## Pb2CdSnSe4(11-20) surface (R3m, rhombohedral), film 10.5 angstroms in thickness
HSE06 hybrid DFT results
ionisation energy: 5.01 eV

## In3Al2AsSb4(100) surface (I-4m2, tetragonal), film 6.7 angstroms in thickness
r2SCAN meta-GGA results
ionisation energy: 4.78 eV

## Ga3As2Sb(10-10) surface (P31m, trigonal), film 6.2 angstroms in thickness
HISS results
ionisation energy: 5.81 eV

## Mg2SeI2 (R-3m), sheet, 3 layers
r2SCAN+rVV10 results
ionisation energy: 6.42 eV

## La2PbI2 (R-3m, rhombohedral), two-dimensional crystal, 2-layer
HSE06+D3 results
ionisation energy: 4.60 eV

## CsF2(001) surface (I4/mmm, tetragonal), film 14.2 angstroms in thickness
HSE06 hybrid DFT results
ionisation energy: 7.81 eV

## LuInI6 (C2), sheet, 2 layers
SCAN results
ionisation energy: 6.73 eV

## SrO3(010) surface (Aea2, orthorhombic), film 12.9 angstroms in thickness
DFT (PBEsol) results
ionisation energy: 4.50 eV

## UPb2TeO8(001) surface (P21/c, monoclinic), film 4.0 angstroms in thickness
HISS results
ionisation energy: 7.17 eV

## Rb2ZrBr6(111) surface (Fm-3m, cubic), film 6.1 angstroms in thickness
r2SCAN+rVV10 results
ionisation energy: 6.70 eV

## Ga2TeSe (P63mc, hexagonal), two-dimensional crystal, 1 ML
DFT-LDA results
remark: doubtful
ionisation energy: 5.68 eV

## anatase HfO2 (I41/amd), (110) surface, 7.0 Å film
r2SCAN meta-GGA results
ionisation energy: 6.17 eV

## RbKS(001) surface (Pnma, orthorhombic), film 9.4 angstroms in thickness
MGGAC results
ionisation energy: 3.05 eV

## WMoS3Te (Cm, monoclinic), two-dimensional crystal, 2-layer
r2SCAN meta-GGA results
remark: doubtful
ionisation energy: 6.00 eV

## ZrNH(110) surface (F-43m, cubic), film 8.8 angstroms in thickness
DFT (PBEsol) results
ionisation energy: 4.38 eV

## Cs2ThCl6(111) surface (Fm-3m, cubic), film 18.5 angstroms in thickness
r2SCAN meta-GGA results
ionisation energy: 7.40 eV